DFT results

Cr<sub>2</sub>GeC MAX phase (P6<sub>3</sub>/mmc)
functional: optB86b-vdW
m<sub>spin</sub>(Cr): 0.67 Bohr magnetons

Cr (Im-3m)
functional: PBE+D3
m<sub>spin</sub>(Cr): 0.79 Bohr magnetons
expt.: ordered moment = 0.6 μB (bcc, for Cr, maximum of spin density wave)

tongbaite (Cr<sub>3</sub>C<sub>2</sub>)
functional: DFT-LDA
m<sub>spin</sub>(Cr): 0.00 Bohr magnetons
m<sub>spin</sub>(C): 0.00 Bohr magnetons

CrP<sub>4</sub> (C2/c)
functional: GGA-PBE
m<sub>spin</sub>(Cr): 0.00 Bohr magnetons